First-principles data

compound & symmetry & system & theory & remark & result \\
\hline
Mn$_{2}$TiS$_{6}$ & - & two-dimensional crystal & r2SCAN meta-GGA & - & ionization energy 6.0 eV \\
PdIrTe3 & Cmc21 & - & r2SCAN meta-GGA & - & unit-cell parameter a 4.058 Å; lattice constant b 20.96 Å; unit-cell parameter c 5.514 Å; ρ$_{calc}$ 9.649 g/cc; mean nearest-neighbor separation 2.674 Å; shortest interatomic distance 2.647 Å \\
InAu$_{4}$Sc$_{5}$ & P4/mmm, #123 & (101) surface, 9.9 Å thin film & DFT-LDA & - & density of states within about 0.2 eV of the Fermi energy 1.031 states/eV per atom \\
BaAg2GeSeTe3 & P1 & Cl substituting for Te (site 3 of 3), 1 in 12 & DFT-LDA & - & calculated maximum gap around the Fermi energy 0.408 eV; calculated HOMO-LUMO gap 0.000 eV \\
Cs2Au2SnS4 & Fddd & - & HSE06 hybrid DFT & - & calculated maximum gap around the Fermi energy 3.140 eV; calculated HOMO-LUMO gap 3.140 eV \\
InPt$_{4}$ & C2/c, #15 & Zn atom occupying an In lattice site (ZnIn), on 1 of 6 sublattice sites & r2SCAN meta-GGA & - & density of states within about 0.4 eV of the Fermi energy 0.593 states/eV per atom \\
Al$_{2}$Ga$_{2}$YLa & P$\bar{3}$m1, #164 & (11$\bar{2}$0) surface, 8.6 Å thin film & r²SCAN+SOC & doubtful: it includes the strain energy of another functional's geometry & γ$_{surf}$ 1.3 J/m2 \\
Hg$_{5}$CdTe$_{6}$ & Pm, #6 & - & r2SCAN meta-GGA & - & unit-cell parameter a 8.049 Å; lattice constant b 4.655 Å; unit-cell parameter c 11.39 Å \\
Cd4HgS4Te & Imm2 & - & Stillinger-Weber (force field) & - & cell volume per atom 27 Å^3/atom \\
FeSr$_{2}$O$_{3}$Br & P4/nmm, #129 & two-dimensional crystal, 2 ML & HSE06+D3(BJ) & - & max. atomic spin moment m$_{s}$ 4.156 μ_B \\
Sn$_{2}$V & - & (0001)-oriented film, ~7 Å thick, outermost Sn replaced by Ge & HSE06 hybrid DFT & doubtful: the run may have ended in a false, metastable or unconverged electronic or spin state & density of states within about 0.2 eV of the Fermi energy 0.384 states/eV per atom; spin polarization around the Fermi energy -22.44 %; max. atomic spin moment m$_{s}$ 2.749 μ_B \\
Au$_{2}$Pd$_{2}$V & I4/mmm, #139 & (110) surface, 5.9 Å thin film & DFT (PBEsol) & - & calculated VBM–CBM gap 0.0 eV \\
HfSc$_{5}$N$_{4}$ & - & (100)-oriented film, thickness: approx. 13 Å, indexing: ordered cell, substitution: Bi for outermost Sc & v2-sregTM & - & density of states within about 0.2 eV of the Fermi energy 0.217 states/eV per atom \\
Zn$_{5}$Ag$_{4}$ & I4/mmm, #139 & - & DFT (PBEsol) & - & density of states within about 0.2 eV of the Fermi energy 0.243 states/eV per atom; elastic stiffness c11 182.4 GPa; elastic stiffness c12 59.60 GPa; elastic stiffness c13 96.29 GPa; elastic stiffness c33 126.6 GPa; elastic stiffness c44 43.17 GPa \\
NiRu$_{5}$ & R32, #155 & (10$\bar{1}$0) surface, 5.3 Å thin film & BEEF-vdW & doubtful: it includes the strain energy of another functional's geometry & γ$_{surf}$ 3.1 J/m2 \\
V$_{2}$TiWO$_{8}$ & Cmmm, #65 & Ta atom occupying a vanadium lattice site (Ta$_{\mathrm{V}}$), on 1 of 4 sublattice sites & optB86b-vdW & - & density of states within about 0.4 eV of the Fermi energy 0.439 states/eV per atom; spin polarization around the Fermi energy 54.81 %; M$_{tot}$ per cell 6.197 μ_B; max. atomic spin moment m$_{s}$ 1.886 μ_B \\
GeSe$_{2}$ & Fdd2, #43 & Sc atom occupying a Ge lattice site (ScGe) (site 1 of 2), on 1 of 12 sublattice sites & r²SCAN+rVV10 & doubtful: it includes the strain energy of another functional's geometry & substitution energy -2.8 eV \\
Au$_{5}$Hf & C2/m, #12 & (110) surface, 14.4 Å thin film & TM & doubtful: it includes the strain energy of another functional's geometry & γ$_{surf}$ 1.8 J/m2 \\
Sc$_{2}$Te$_{3}$ & Fddd, #70 & (001) surface, 18.2 Å thin film & DFT (PBEsol) & - & electron affinity 4.6 eV \\
CoMn$_{2}$O$_{6}$ & C2/m, #12 & - & r2SCAN meta-GGA & not the ground state & total magnetic moment per atom 0.8 Bohr magnetons per atom \\
SnCrO$_{4}$ & I$\bar{4}$m2, #119 & (100) surface, 5.7 Å thin film & HISS & - & total magnetic moment per atom 0.3 Bohr magnetons per atom \\
CoPd2CuO & P4/mmm & - & DFT (PBEsol) & - & density of states within about 0.4 eV of the Fermi energy 0.874 states/eV per atom; spin polarization around the Fermi energy -51.44 %; max. atomic spin moment m$_{s}$ 1.234 μ_B \\
Mn2CoAl & F-43m & Li substituting for Al, 1 in 8 & r2SCAN meta-GGA & - & M$_{tot}$ per cell 62 μ_B; max. atomic spin moment m$_{s}$ 3.599 μ_B \\
Hg2Zn2S3Se & Cm & I substituting for Se, 1 in 4 & r2SCAN meta-GGA & - & substitution energy 1.1 eV \\
SrReO3 & C2/m & V substituting for Re, 1 in 6 & DFT (PBEsol) & - & substitution energy -1.4 eV \\
AlFeMn & I4mm, #107 & (110) surface, 9.4 Å thin film & HSE06 hybrid DFT & - & calculated VBM–CBM gap 0.0 eV \\
TaTi$_{5}$N$_{6}$ & C2/m, #12 & (010) surface, 13.5 Å thin film & HSE06 hybrid DFT & - & work function φ 2.9 eV \\
PdBr$_{3}$ & C2/m, #12 & two-dimensional crystal, 2 ML & rVV10 & doubtful: the cells may differ in a second way, such as a distortion that only some of them made, so their differences needn't come from the stated change & density of states within about 0.2 eV of the Fermi energy 0.841 states/eV per atom \\
Bi$_{2}$SnPd$_{6}$ & Cm, #8 & As atom occupying a Sn lattice site (AsSn), on 1 of 4 sublattice sites & HSE06 hybrid DFT & - & density of states within about 0.4 eV of the Fermi energy 0.266 states/eV per atom \\
Al$_{4}$As$_{3}$Sb & I2$_{1}$2$_{1}$2$_{1}$, #24 & neutral Sb monovacancy (VSb), vs. pure elements, 32 atoms/cell & PET-OMat-S (machine-learned potential) & - & formation enthalpy 3.1 eV \\
Al$_{4}$Ir$_{3}$Ru$_{3}$Ti$_{2}$ & Imm2, #44 & Co atom occupying an Ir lattice site (CoIr) (next to 6 Al, 4 Ir, 2 Ru and 2 Ti), on 1 of 6 sublattice sites & HSE06 hybrid DFT & - & substitution energy 1.8 eV \\
TaRh & P21/m & - & r2SCAN meta-GGA & - & unit-cell parameter a 2.829 Å; lattice constant b 4.588 Å; unit-cell parameter c 4.903 Å \\